SOGGA run on In2Al4As5Sb [P3m1, #156] finished: θD from elastic constants = 294.2 K
PBEsol run on Ag2CdSiS4 [I-42m, #121] finished: θD from elastic constants = 238.4 K
r2SCAN run on Au2AlGaSSe3 [P1], on the lattice of Ag2AlGaSSe3 finished: θD from elastic constants = 183.3 K
SOGGA11 run on In6PAs5 [C222, #21] finished: θD from elastic constants = 205.9 K
MACE-MPA-0+D3(BJ) (machine-learned potential) run on CdMnSe2 [Cm, #8] finished: θD from elastic constants = 163.1 K
PBEsol run on Ge-III finished: θD from elastic constants = 339.9 K [measured: Ge (Fd-3m): Debye temperature = 374 K]
MACE-MPA-0 (machine-learned potential) run on AlB4P5 [Imm2] finished: θD from elastic constants = 649.2 K
r2SCAN run on Ru4NiAl5 [C2/m] finished: θD from elastic constants = 560.6 K
PBEsol run on Lu6Se5 [C2/m, #12] finished: θD from elastic constants = 230.4 K
r2SCAN run on MgNa2SnTe4 [I-4, #82] (remark: doubtful: it relaxed to a cell whose proportions differ from the given one's by over 8%) finished: θD from elastic constants = 117.7 K
BEEF-vdW run on AuAg [I41/amd, #141], initial symmetry I41/amd finished: θD from elastic constants = 170.6 K
PBEsol run on NbVB6 [Cm, #8] finished: θD from elastic constants = 1088 K